First-principles data

Formula	Case	Theory	Result
product complex of the gas-phase ligand exchange Co(acac)2 + SiH(CH3)3 → CoH(acac) + Si(CH3)3(OC(CH3)(CHC(CH3)(O)))	quartet; acac: acetylacetonate	ωB97X-D3(BJ)	Si-O internuclear distance for the bond formed in going from reactants to products 1.70 angstrom; Si-O Mayer bond order (bond formed by the reaction) 0.92
second transition state in the aqueous cleavage of the Si-O bond of Si(OH)F2-OH by two HF	3 further explicit waters, etchant at 1 mol/L, its parts already together, associative path; at this point: H transfer	B3LYP-D4/C-PCM	Si–O distance to the leaving group 1.697 angstrom; magnitude of the imaginary frequency ν‡ 379 cm^-1
first transition state in the aqueous cleavage of the Si-O bond of Si(CH3)(OH)2-OSi(OH)3 (a cluster model of a low-k organosilicate) by HO2⁻ (keeping its O-O bond)	3 further explicit waters, etchant at 1 mol/L, associative path; at this point: Si-O forms	B3LYP-D4/C-PCM	Si–O distance to the leaving group 1.646 angstrom; magnitude of the imaginary frequency ν‡ 123 cm^-1; bond-forming Si–O distance 2.319 angstrom; angle of the bond being formed to the leaving-group bond 78 °
the gas-phase protolysis Si(CH3)2(N(CH3)2)(OCH3) + CH3OH → Si(CH3)(N(CH3)2)(OCH3)2 + CH4	-	ωB97X-D3(BJ)	new Si–O bond length in the first product 1.65 angstrom; MBO of the newly formed Si–O bond in product 1 1.16; net atomic charge of Si in the first product by Hirshfeld partitioning 0.49 e; length of the newly formed H–C bond in the second product 1.10 angstrom; Mayer's bond order for the new hydrogen-carbon bond in the second-listed product 1.00